{"formula": "(101) surface of α-cristobalite SiO2 with a single-silanol density of 4.9 nm⁻²", "case": "surface O atom (bonded to Si, and to W of the adsorbate; 0.1 Å below the adsorbate-free surface's top heavy atom; one of 2 alike) beside the adsorbed product of the step O-H* + O-WF5* → (O)2WF4* + HF (earlier: WF6 binds at O-H and loses F as HF), coverage = 0.61/nm2", "xc": "r2SCAN+rVV10", "remark": "the product may have lower forms", "oxygen–silicon bond length [Å]": 1.66, "length of the O-W bond to the adsorbed species [Å]": 1.86}